First-principles data

Hf2Ti2C3 (hafnium titanium carbide) (space group C2/m), neutral Ti vacancy (VTi), Ti-rich / DFT (r2SCAN) / formation enthalpy 5.69 eV